Relaxed structures from a DFT study of Ca on Al's site next to interstitial H in Al2O3 (R-3c)

They can include metastable forms and reference structures, such as a clean host or a free molecule. Learned potentials proposed many of the starting structures, and made any amorphous part.

A periodic cell (Al75CaHO114, charge +1, net moment 1 μB), relaxed in DD-r2SCAN (32.2% exact exchange):
191
Lattice="4.7188 10.8976 -4.2966 7.0782 -9.5354 -4.2966 -11.797 -1.3622 -4.2966" pbc="T T T"
O -0.723 -1.479 -11.812
O 1.629 0.111 -11.821
O -0.92 1.352 -11.809
Al -0.001 -0.007 -10.987
Al 0.023 -2.723 -10.506
Al -2.341 1.367 -10.504
Al 2.347 1.367 -10.515
O -3.815 -4.144 -9.722
O 0.923 -4.083 -9.662
O -1.635 -2.841 -9.67
O 3.073 -2.824 -9.667
O 0.712 -1.251 -9.667
O -3.997 -1.235 -9.669
O 5.413 -1.227 -9.713
O -1.451 -0.009 -9.672
O 3.239 -0.001 -9.683
O -3.978 1.257 -9.656
O 0.713 1.251 -9.681
O 5.423 1.263 -9.685
O -1.633 2.841 -9.678
O 3.072 2.835 -9.67
O -3.799 4.088 -9.679
O 0.913 4.088 -9.676
O -1.635 5.337 -9.676
O -1.597 -5.336 -9.613
Al 7.084 -1.303 -8.951
Al 0 2.73 -8.873
Al -4.719 -5.475 -8.811
Al 0.034 -5.45 -8.81
Al -2.343 -1.366 -8.82
Al 2.328 -1.366 -8.83
Al -4.706 2.732 -8.829
Al 4.709 2.735 -8.838
Al -2.366 6.809 -8.842
Al 2.377 -4.08 -8.358
Al -0.011 -0.006 -8.369
Al 4.62 0.017 -8.426
Al 9.445 -0.011 -8.352
Al -2.353 4.092 -8.354
Al -4.724 8.174 -8.36
Al -4.73 -8.186 -8.347
Al -2.329 -4.11 -8.337
Al -4.718 0.003 -8.323
Al 2.349 4.089 -8.347
O 6.312 0.017 -7.655
O -0.749 1.454 -7.554
O -0.922 -9.534 -7.523
O -3.089 -8.279 -7.526
O -5.447 -6.7 -7.533
O -0.713 -6.702 -7.5
O -3.274 -5.454 -7.523
O 1.454 -5.434 -7.512
O -5.435 -4.203 -7.53
O -0.714 -4.197 -7.498
O 4.05 -4.161 -7.535
O -3.092 -2.632 -7.546
O 1.633 -2.615 -7.512
O 6.159 -2.046 -7.456
O -5.629 -1.356 -7.507
O -0.918 -1.373 -7.523
O 8.501 -1.375 -7.513
O 3.738 -1.312 -7.514
O -3.081 -0.127 -7.522
O 1.605 -0.099 -7.517
O -5.419 1.467 -7.512
O 3.981 1.478 -7.529
O 8.705 1.461 -7.513
O -3.267 2.725 -7.525
O 1.437 2.707 -7.533
O 6.167 2.717 -7.521
O -5.426 3.974 -7.521
O -0.71 3.971 -7.518
O 3.996 3.972 -7.522
O 8.711 3.968 -7.515
O 1.611 5.528 -7.474
O -7.75 5.566 -7.516
O -3.099 5.564 -7.544
O -5.623 6.818 -7.518
O -0.933 6.821 -7.538
O -3.094 8.066 -7.537
Al -7.083 -6.811 -6.687
Al -2.356 -6.813 -6.679
Al 2.342 -6.81 -6.688
Al -4.718 -2.725 -6.678
Al -0.002 -2.73 -6.674
Al 9.525 -2.717 -6.673
Al -7.044 1.337 -6.67
Al -2.381 1.347 -6.686
Al 2.359 1.362 -6.68
Al -4.718 5.449 -6.688
Al 4.724 5.444 -6.684
Al -2.364 9.534 -6.723
Al 4.612 -2.635 -6.628
Al 7.107 1.436 -6.626
Al -0.055 5.492 -6.634
Al -0.026 2.628 -6.32
Al 2.35 -9.513 -6.229
Al 4.715 -5.492 -6.238
Al -4.719 -5.448 -6.2
Al -0.005 -5.444 -6.193
Al -7.085 -1.371 -6.194
Al -2.356 -1.372 -6.201
Al 2.313 -1.332 -6.203
Al -9.385 2.726 -6.173
Al -4.716 2.726 -6.205
Al 4.717 2.726 -6.212
Al -2.386 6.811 -6.229
Al 2.356 6.802 -6.205
Al 7.078 6.81 -6.209
Al 7.121 -1.356 -6.066
O 5.503 -3.952 -5.486
O 3.076 -8.061 -5.369
O 0.915 -6.805 -5.366
O -1.646 -5.56 -5.358
O 3.092 -5.55 -5.38
O 7.8 -5.558 -5.399
O -8.716 -3.979 -5.383
O -3.995 -3.982 -5.373
O 0.725 -3.977 -5.361
O -6.163 -2.73 -5.38
O -1.449 -2.735 -5.374
O 3.264 -2.7 -5.361
O -8.722 -1.473 -5.368
O -3.994 -1.48 -5.381
O 0.707 -1.477 -5.366
O -6.353 0.102 -5.369
O -1.641 0.099 -5.376
O 3.073 0.116 -5.364
O 0.9 1.346 -5.381
O -8.513 1.356 -5.359
O -3.806 1.354 -5.382
O 5.643 1.365 -5.373
O -6.339 2.608 -5.354
O -1.632 2.589 -5.406
O 3.089 2.607 -5.371
O -4 4.2 -5.375
O 5.462 4.192 -5.383
O -1.499 5.435 -5.433
O 3.289 5.433 -5.374
O 5.447 6.696 -5.374
O 0.715 6.763 -5.431
O 3.077 8.276 -5.362
O 0.92 9.569 -5.393
O 5.626 -6.829 -5.344
O 5.436 -1.436 -5.29
O 0.729 4.047 -5.32
H 0.166 3.767 -4.573
Al -2.362 4.072 -4.579
Al 4.709 -8.187 -4.532
Al -2.365 -4.087 -4.526
Al 2.362 -4.089 -4.533
Al -9.438 -0.005 -4.534
Al -4.714 -0.005 -4.543
Al -0.014 -0.012 -4.527
Al 4.704 0.029 -4.504
Al 2.466 4.074 -4.471
Al 4.724 8.165 -4.536
Al 2.364 -6.809 -4.066
Al -4.72 -2.729 -4.065
Al -0.002 -2.74 -4.053
Al -7.079 1.364 -4.053
Al -2.363 1.361 -4.058
Al 2.35 1.351 -4.055
Al 4.749 5.443 -4.058
Al 4.72 -2.694 -4.027
Ca -0.064 5.655 -3.597
O -0.989 3.826 -3.256
O 1.645 -5.339 -3.227
O -0.922 -4.1 -3.22
O 3.823 -4.084 -3.247
O -3.078 -2.833 -3.242
O 1.639 -2.841 -3.224
O -5.441 -1.251 -3.235
O -0.724 -1.277 -3.217
O 3.987 -1.245 -3.201
O -3.276 -0.001 -3.232
O 1.441 -0.01 -3.221
O -5.449 1.248 -3.221
O -0.729 1.201 -3.214
O 3.996 1.246 -3.218
O -3.141 2.82 -3.245
O 1.647 2.821 -3.214
O 3.904 4.033 -3.228
O 1.925 5.303 -3.173
Al -2.361 -1.365 -2.397
Al 2.353 -1.368 -2.382
Al 0.007 2.645 -2.348
Al -0.008 -0.031 -1.908
O 0.912 -1.373 -1.073
O -1.638 -0.121 -1.066
O 0.718 1.453 -1.067

A periodic cell (Al75CaHO114), relaxed in DD-r2SCAN (32.2% exact exchange):
191
Lattice="4.7188 10.8976 -4.2966 7.0782 -9.5354 -4.2966 -11.797 -1.3622 -4.2966" pbc="T T T"
O -0.718 -1.484 -11.809
O 1.653 0.092 -11.799
O -0.9 1.323 -11.747
Al 0.014 -0.026 -10.958
Al -0.001 -2.726 -10.502
Al -2.347 1.352 -10.496
Al 2.357 1.354 -10.499
O -1.636 -5.336 -9.67
O -3.767 -4.058 -9.662
O 0.899 -4.079 -9.671
O -1.625 -2.824 -9.662
O 3.06 -2.816 -9.7
O 0.722 -1.255 -9.662
O 5.44 -1.257 -9.672
O -3.993 -1.24 -9.669
O 3.276 0.003 -9.668
O 0.727 1.244 -9.657
O 5.441 1.242 -9.67
O -3.99 1.262 -9.678
O -1.64 2.837 -9.679
O 3.058 2.827 -9.664
O -3.805 4.085 -9.679
O 0.901 4.09 -9.683
O -1.641 5.337 -9.675
O -1.446 -0.009 -9.648
Al -0.002 2.724 -8.859
Al -4.668 -5.414 -8.814
Al -0.003 -5.447 -8.832
Al -2.361 -1.36 -8.825
Al 2.361 -1.354 -8.834
Al 7.075 -1.334 -8.835
Al -4.726 2.727 -8.843
Al 4.69 2.704 -8.836
Al -2.358 6.812 -8.836
Al -2.347 -4.069 -8.352
Al 2.333 -4.057 -8.365
Al -4.716 0.005 -8.359
Al 4.719 0.002 -8.359
Al 9.446 -0.021 -8.353
Al -2.365 4.088 -8.368
Al 2.356 4.089 -8.361
Al -4.715 8.16 -8.356
Al -4.707 -8.224 -8.289
Al -0.004 -0.003 -8.347
O 3.999 -4.117 -7.631
O 8.721 3.986 -7.564
O -0.905 -9.538 -7.519
O -3.074 -8.296 -7.509
O -5.454 -6.7 -7.55
O -0.739 -6.699 -7.533
O -3.268 -5.444 -7.521
O 1.418 -5.439 -7.54
O -5.421 -4.172 -7.475
O -0.732 -4.191 -7.514
O -3.078 -2.604 -7.514
O 1.624 -2.602 -7.518
O 6.37 -2.599 -7.54
O -0.915 -1.356 -7.507
O 8.526 -1.361 -7.52
O -5.627 -1.348 -7.512
O 3.798 -1.346 -7.527
O -3.082 -0.107 -7.523
O 1.632 -0.105 -7.518
O 6.361 -0.098 -7.532
O -5.445 1.476 -7.528
O -0.732 1.477 -7.525
O 3.991 1.471 -7.521
O 8.717 1.462 -7.518
O -3.272 2.728 -7.526
O 1.442 2.721 -7.532
O 6.155 2.723 -7.522
O -5.448 3.976 -7.534
O -0.722 3.975 -7.541
O 3.978 3.973 -7.511
O -7.804 5.555 -7.515
O -3.082 5.556 -7.525
O 1.63 5.557 -7.523
O -5.636 6.806 -7.526
O -0.916 6.808 -7.523
O -3.078 8.058 -7.524
Al -7.087 -6.809 -6.694
Al -2.361 -6.812 -6.683
Al 2.328 -6.805 -6.705
Al -4.708 -2.707 -6.67
Al -0.01 -2.721 -6.675
Al 4.725 -2.701 -6.702
Al 9.442 -2.716 -6.675
Al -7.079 1.359 -6.684
Al -2.369 1.364 -6.69
Al 2.359 1.36 -6.684
Al 7.075 1.37 -6.685
Al -0.009 5.444 -6.71
Al 4.699 5.447 -6.671
Al -4.729 5.45 -6.697
Al -2.355 9.53 -6.684
Al 0.008 2.715 -6.269
Al 2.358 -9.525 -6.214
Al -0.008 -5.454 -6.201
Al -4.725 -5.429 -6.205
Al -7.066 -1.367 -6.211
Al -2.36 -1.351 -6.204
Al 2.358 -1.363 -6.208
Al 7.076 -1.35 -6.198
Al -9.427 2.728 -6.205
Al -4.733 2.717 -6.225
Al 4.715 2.731 -6.213
Al -2.366 6.808 -6.209
Al 2.36 6.811 -6.215
Al 7.062 6.8 -6.209
Ca 4.719 -5.474 -5.954
O 3.096 -8.052 -5.388
O 0.825 -6.871 -5.394
O -1.65 -5.559 -5.372
O 7.804 -5.572 -5.372
O -8.709 -3.993 -5.383
O -3.991 -3.971 -5.358
O 0.675 -3.956 -5.363
O -6.158 -2.72 -5.363
O -1.462 -2.709 -5.362
O 3.277 -2.734 -5.387
O -8.689 -1.497 -5.368
O -3.994 -1.467 -5.369
O 0.719 -1.466 -5.369
O 5.434 -1.372 -5.394
O -6.356 0.111 -5.376
O -1.635 0.126 -5.371
O 3.073 0.117 -5.372
O -3.806 1.35 -5.408
O -8.517 1.36 -5.369
O 0.907 1.373 -5.377
O 5.636 1.386 -5.371
O -6.359 2.614 -5.379
O 3.08 2.611 -5.373
O -1.615 2.652 -5.363
O -4.042 4.209 -5.413
O 0.736 4.191 -5.395
O 5.429 4.195 -5.366
O -1.438 5.435 -5.375
O 3.263 5.447 -5.37
O 0.722 6.716 -5.386
O 5.431 6.7 -5.361
O 3.08 8.266 -5.366
O 0.913 9.541 -5.375
O 5.826 -7.082 -5.298
O 2.768 -5.571 -5.335
O 5.595 -3.712 -5.348
Al 4.722 -8.238 -4.513
Al -2.363 -4.083 -4.535
Al 2.307 -4.062 -4.524
Al -9.386 -0.028 -4.523
Al -4.721 0.004 -4.541
Al 0.003 0.004 -4.534
Al 4.717 0.034 -4.539
Al -2.482 4.117 -4.544
Al 2.369 4.078 -4.536
Al 4.718 8.163 -4.529
Al 2.303 -6.801 -4.065
Al -4.719 -2.722 -4.055
Al -0.019 -2.719 -4.058
Al 4.756 -2.686 -4.07
Al -7.079 1.368 -4.063
Al -2.37 1.358 -4.063
Al 2.362 1.351 -4.064
H -0.522 3.408 -4.108
Al 4.714 5.449 -4.058
Al 0.049 5.529 -4.113
O -0.74 3.974 -3.354
O 3.814 -4.097 -3.27
O -3.155 2.805 -3.339
O 1.603 -5.335 -3.174
O -0.926 -4.086 -3.219
O -3.086 -2.834 -3.217
O 1.629 -2.834 -3.224
O -5.44 -1.252 -3.223
O -0.727 -1.256 -3.218
O 4.004 -1.247 -3.226
O -3.272 -0.004 -3.227
O 1.453 -0.017 -3.233
O -5.45 1.244 -3.234
O -0.704 1.245 -3.224
O 3.996 1.253 -3.226
O 1.652 2.817 -3.215
O 3.801 4.085 -3.223
O 1.64 5.345 -3.23
Al -2.365 -1.366 -2.382
Al 2.375 -1.371 -2.389
Al 0.103 2.597 -2.257
Al 0.011 -0.045 -1.902
O 0.926 -1.387 -1.074
O -1.626 -0.161 -1.063
O 0.833 1.383 -1.07

A periodic cell (Al75CaHO114, charge +2, net moment 2 μB), relaxed in r2SCAN:
191
Lattice="4.7594 10.9914 -4.332 7.1392 -9.6175 -4.332 -11.8986 -1.3739 -4.332" pbc="T T T"
O -0.747 -1.502 -11.907
O 1.556 0.042 -11.903
O -0.923 1.378 -11.908
Al -0.043 -0.016 -11.058
Al 0.005 -2.741 -10.602
Al -2.38 1.384 -10.582
Al 2.369 1.324 -10.529
O -1.664 -5.384 -9.77
O -3.848 -4.124 -9.759
O 0.935 -4.101 -9.763
O -1.654 -2.863 -9.758
O -4.033 -1.266 -9.759
O -4.028 1.26 -9.763
O 5.452 1.283 -9.784
O 3.127 2.878 -9.795
O -3.834 4.124 -9.763
O 3.109 -2.868 -9.74
O 0.713 -1.273 -9.73
O 5.483 -1.265 -9.749
O -1.463 0 -9.744
O 3.285 -0.036 -9.684
O 0.723 1.262 -9.735
O -1.645 2.864 -9.745
O 0.908 4.143 -9.738
O -1.66 5.391 -9.745
Al 0.021 -5.456 -8.997
Al -4.781 -5.491 -8.902
Al -2.386 -1.373 -8.916
Al 2.362 -1.403 -8.888
Al 7.129 -1.384 -8.902
Al 4.748 2.744 -8.882
Al -4.746 2.755 -8.93
Al -0.005 2.752 -8.904
Al -2.387 6.869 -8.903
Al -2.436 -4.12 -8.458
Al -4.767 -8.231 -8.422
Al 2.392 -4.132 -8.424
Al -4.749 -0.006 -8.444
Al 0.004 -0.003 -8.419
Al 4.732 -0.021 -8.407
Al 9.519 0 -8.404
Al -2.371 4.127 -8.427
Al 2.379 4.15 -8.399
Al -4.773 8.211 -8.421
Ca 0.05 -8.231 -8.136
O -0.748 -4.184 -7.663
O -3.104 -8.347 -7.579
O -5.493 -6.751 -7.58
O -3.343 -5.467 -7.576
O 1.449 -5.533 -7.592
O -5.508 -4.221 -7.578
O 4.034 -4.234 -7.574
O 1.646 -2.658 -7.572
O -3.115 -2.637 -7.596
O 6.406 -2.632 -7.584
O -5.687 -1.375 -7.606
O -0.92 -1.385 -7.579
O 3.83 -1.389 -7.56
O 8.586 -1.368 -7.587
O -3.101 -0.118 -7.595
O 1.643 -0.125 -7.566
O 6.401 -0.102 -7.601
O -5.439 1.498 -7.621
O -0.723 1.483 -7.581
O 4.026 1.487 -7.592
O 8.796 1.48 -7.577
O 6.213 2.744 -7.592
O -3.283 2.758 -7.597
O 1.469 2.752 -7.599
O -5.466 4.025 -7.611
O -0.721 4.012 -7.584
O 4.038 4.013 -7.594
O 8.803 4.014 -7.568
O -7.868 5.6 -7.588
O -3.104 5.596 -7.58
O 1.645 5.621 -7.568
O -5.691 6.858 -7.588
O -0.925 6.873 -7.578
O -3.124 8.088 -7.576
O -1.092 -9.849 -7.515
O -0.894 -6.419 -7.541
Al 9.519 -2.727 -6.768
Al -7.013 1.417 -6.76
Al -2.378 1.377 -6.774
Al 2.376 1.372 -6.761
Al -4.753 5.501 -6.753
Al -7.141 -6.864 -6.737
Al -2.482 -6.83 -6.689
Al 2.487 -6.824 -6.698
Al -4.767 -2.742 -6.748
Al 0.021 -2.715 -6.704
Al 4.759 -2.749 -6.733
Al 7.143 1.372 -6.746
Al -0.005 5.5 -6.742
Al 4.764 5.499 -6.74
Al -2.404 9.545 -6.727
Al 4.798 -5.478 -6.254
Al -7.142 -1.38 -6.257
Al -2.373 -1.386 -6.276
Al 7.127 -1.374 -6.261
H -8.919 0.678 -6.29
Al 4.763 2.747 -6.251
Al -9.574 2.819 -6.321
Al -4.721 2.782 -6.286
Al 0.006 2.757 -6.265
Al -2.385 6.849 -6.256
Al 7.141 6.872 -6.254
Al 2.359 -9.646 -6.155
Al -4.793 -5.467 -6.25
Al 0.016 -5.488 -6.188
Al 2.393 -1.372 -6.244
Al 2.376 6.856 -6.249
O 0.918 -6.928 -5.494
O -6.346 0.093 -5.509
O -8.753 1.277 -5.526
O -6.4 2.708 -5.515
O 3.14 -8.144 -5.362
O 5.691 -6.866 -5.412
O -1.657 -5.579 -5.37
O 3.124 -5.61 -5.411
O 7.864 -5.594 -5.421
O -8.795 -4.01 -5.417
O -4.039 -4.002 -5.41
O 0.732 -4.012 -5.421
O 5.486 -4.001 -5.411
O -6.223 -2.742 -5.41
O -1.449 -2.75 -5.421
O 3.299 -2.749 -5.405
O -8.812 -1.485 -5.413
O -4.015 -1.503 -5.439
O 0.736 -1.488 -5.405
O 5.483 -1.484 -5.419
O -1.64 0.107 -5.429
O 3.115 0.119 -5.415
O -3.812 1.386 -5.45
O 0.921 1.373 -5.43
O 5.677 1.375 -5.419
O 3.106 2.636 -5.434
O -1.638 2.652 -5.425
O -4.017 4.239 -5.411
O 0.734 4.237 -5.424
O 5.491 4.231 -5.424
O -1.451 5.499 -5.415
O 3.307 5.489 -5.422
O 0.727 6.764 -5.414
O 5.488 6.754 -5.427
O 3.102 8.345 -5.41
O 0.927 9.616 -5.423
Al -4.722 -0.028 -4.663
Al 4.786 -8.246 -4.554
Al -2.393 -4.099 -4.56
Al 2.391 -4.12 -4.563
Al 0.009 0.001 -4.573
Al 4.766 -0.002 -4.58
Al -2.365 4.143 -4.574
Al 2.386 4.118 -4.605
Al 4.757 8.233 -4.582
Al -9.612 -0.111 -4.447
Al 2.409 -6.887 -4.061
Al -4.773 -2.749 -4.087
Al -0.001 -2.749 -4.073
Al 4.747 -2.737 -4.086
Al -2.334 1.435 -4.142
Al 2.369 1.37 -4.143
Al 0.001 5.504 -4.101
Al 4.768 5.491 -4.095
O -3.205 -0.019 -3.368
O 1.644 -5.398 -3.277
O 3.833 -4.119 -3.25
O 1.648 -2.864 -3.251
O -5.489 -1.238 -3.252
O 1.456 0.006 -3.257
O -0.72 1.268 -3.259
O 1.641 2.859 -3.27
O 3.836 4.111 -3.25
O 1.652 5.401 -3.271
O -0.924 -4.113 -3.242
O -3.114 -2.844 -3.249
O -0.736 -1.259 -3.249
O 4.023 -1.243 -3.249
O -5.061 1.197 -3.194
O 4.003 1.308 -3.222
O -3.052 2.881 -3.246
O -0.902 4.136 -3.247
Al -2.351 -1.414 -2.367
Al 2.372 -1.373 -2.408
Al -0.003 2.746 -2.409
Al -0.003 0.001 -1.924
O 0.909 -1.385 -1.098
O -1.655 -0.119 -1.088
O 0.717 1.476 -1.072

A periodic cell (Al75CaHO114, charge +1, net moment 1 μB), relaxed in r2SCAN:
191
Lattice="4.7594 10.9914 -4.332 7.1392 -9.6175 -4.332 -11.8986 -1.3739 -4.332" pbc="T T T"
O -0.73 -1.491 -11.91
O 1.645 0.112 -11.917
O -0.927 1.365 -11.906
Al -0.001 -0.006 -11.079
Al 0.024 -2.745 -10.59
Al -2.365 1.377 -10.589
Al 2.37 1.378 -10.596
O -3.852 -4.173 -9.806
O -1.649 -2.865 -9.75
O 5.461 -1.236 -9.786
O -1.463 -0.009 -9.752
O 3.275 0.002 -9.756
O 0.721 1.262 -9.76
O 5.476 1.279 -9.763
O -1.648 2.864 -9.759
O -3.832 4.123 -9.759
O 0.92 4.124 -9.756
O -1.65 5.383 -9.755
O -1.613 -5.381 -9.691
O 0.931 -4.118 -9.742
O 3.101 -2.849 -9.745
O 0.721 -1.261 -9.747
O -4.032 -1.248 -9.75
O -4.016 1.265 -9.742
O 3.099 2.86 -9.748
Al 7.142 -1.307 -9.013
Al -4.759 -5.519 -8.888
Al 0.033 -5.497 -8.885
Al -2.365 -1.378 -8.896
Al 2.354 -1.375 -8.904
Al -4.747 2.753 -8.906
Al 0 2.753 -8.949
Al 4.748 2.764 -8.909
Al -2.386 6.868 -8.916
Al 4.676 0.018 -8.477
Al -4.771 -8.255 -8.414
Al -2.35 -4.143 -8.403
Al 2.394 -4.115 -8.427
Al -4.76 0.003 -8.398
Al -0.01 -0.007 -8.436
Al 9.526 -0.01 -8.421
Al -2.374 4.127 -8.42
Al 2.367 4.126 -8.413
Al -4.764 8.244 -8.426
O 6.376 0.027 -7.713
O -0.927 -9.616 -7.581
O -3.115 -8.35 -7.588
O -5.494 -6.757 -7.596
O -0.72 -6.759 -7.562
O -3.303 -5.5 -7.585
O 1.465 -5.482 -7.575
O -5.483 -4.238 -7.592
O -0.72 -4.233 -7.559
O 4.078 -4.204 -7.596
O -3.118 -2.654 -7.607
O 1.648 -2.637 -7.574
O -5.678 -1.367 -7.571
O -0.926 -1.384 -7.585
O 8.569 -1.386 -7.577
O 3.775 -1.325 -7.573
O -3.109 -0.128 -7.586
O 1.621 -0.1 -7.578
O -5.466 1.479 -7.575
O -0.755 1.466 -7.616
O 4.016 1.494 -7.589
O 8.784 1.475 -7.578
O -3.296 2.748 -7.589
O 1.449 2.731 -7.595
O 6.217 2.749 -7.582
O -5.472 4.008 -7.583
O -0.717 4.005 -7.579
O 4.029 4.008 -7.582
O 8.787 4.004 -7.579
O -7.819 5.615 -7.577
O -3.126 5.612 -7.606
O -5.671 6.877 -7.579
O -0.942 6.881 -7.599
O -3.121 8.136 -7.596
O 6.205 -2.112 -7.517
O 1.623 5.576 -7.534
Al -2.384 9.615 -6.774
Al -7.144 -6.87 -6.744
Al -2.376 -6.872 -6.736
Al 2.361 -6.868 -6.745
Al -0.001 -2.752 -6.731
Al -4.758 -2.747 -6.736
Al 4.646 -2.672 -6.683
Al 9.603 -2.738 -6.727
Al -7.104 1.348 -6.728
Al -2.403 1.358 -6.745
Al 2.38 1.375 -6.737
Al 7.16 1.437 -6.699
Al -4.758 5.495 -6.746
Al -0.057 5.541 -6.691
Al 4.764 5.492 -6.74
Al -0.026 2.65 -6.371
Al 2.377 -9.595 -6.279
Al 4.755 -5.542 -6.288
Al -2.376 -1.384 -6.252
Al 2.334 -1.343 -6.252
Al -4.757 2.749 -6.255
Al 4.758 2.749 -6.258
Al -2.406 6.871 -6.276
Al 2.373 6.862 -6.253
Al 7.139 6.869 -6.257
Al -4.76 -5.493 -6.249
Al -0.006 -5.49 -6.242
Al -7.146 -1.382 -6.243
Al -9.466 2.749 -6.219
Al 7.171 -1.36 -6.132
O 5.545 -3.991 -5.526
O -1.648 2.612 -5.452
O -1.512 5.482 -5.478
O 0.719 6.824 -5.475
O 3.103 -8.129 -5.413
O 0.923 -6.862 -5.411
O 5.676 -6.888 -5.39
O -1.661 -5.607 -5.401
O 3.118 -5.598 -5.424
O 7.867 -5.605 -5.443
O -8.791 -4.012 -5.426
O -4.03 -4.016 -5.417
O 0.731 -4.011 -5.405
O -6.217 -2.753 -5.424
O -1.461 -2.757 -5.419
O 3.29 -2.725 -5.404
O -8.796 -1.485 -5.41
O -4.029 -1.493 -5.426
O 0.714 -1.49 -5.41
O -6.408 0.103 -5.413
O -1.655 0.1 -5.421
O 3.099 0.118 -5.408
O -8.585 1.367 -5.401
O -3.839 1.366 -5.427
O 0.907 1.357 -5.426
O 5.689 1.377 -5.417
O -6.394 2.63 -5.398
O 3.115 2.63 -5.414
O 0.736 4.08 -5.364
O -4.035 4.236 -5.42
O 5.507 4.229 -5.428
O 3.316 5.481 -5.417
O 5.494 6.754 -5.417
O 3.104 8.347 -5.406
O 0.931 9.651 -5.44
O 5.48 -1.449 -5.339
Al 4.751 -8.257 -4.571
Al -2.386 -4.12 -4.566
Al 2.381 -4.124 -4.571
Al -9.519 -0.005 -4.572
Al -4.755 -0.006 -4.583
Al -0.014 -0.012 -4.567
H 0.165 3.796 -4.607
Al -2.382 4.108 -4.62
Al 4.764 8.236 -4.575
Al 4.745 0.029 -4.545
Al 2.49 4.108 -4.508
Al 2.386 -6.865 -4.099
Al -4.761 -2.751 -4.096
Al -0.003 -2.763 -4.084
Al 4.76 -2.716 -4.057
Al -7.14 1.376 -4.083
Al -2.383 1.372 -4.091
Al 2.371 1.362 -4.086
Al 4.79 5.491 -4.088
Ca -0.05 5.693 -3.64
O 1.659 -5.384 -3.253
O 3.856 -4.119 -3.274
O -3.104 -2.857 -3.27
O -5.488 -1.261 -3.261
O -3.304 -0.001 -3.26
O -3.166 2.843 -3.271
O -0.996 3.861 -3.285
O 3.938 4.067 -3.254
O -0.931 -4.134 -3.246
O 1.653 -2.866 -3.249
O -0.73 -1.287 -3.244
O 4.02 -1.255 -3.228
O 1.454 -0.011 -3.247
O -0.734 1.212 -3.242
O -5.496 1.258 -3.247
O 4.03 1.256 -3.244
O 1.662 2.845 -3.239
O 1.944 5.347 -3.198
Al -2.381 -1.377 -2.42
Al 2.373 -1.379 -2.403
Al 0.009 2.668 -2.37
Al -0.007 -0.031 -1.922
O 0.921 -1.384 -1.081
O -1.651 -0.122 -1.076
O 0.725 1.466 -1.076
